Simulation summary

When SnBeTe2 (space group P3m1, #156) is calculated with r2SCAN+rVV10, the computed band gap is 0.00 eV. We ran r2SCAN+D4 on BiAsO3 (space group Cc, #9) and found that its computed band gap is 3.30 eV.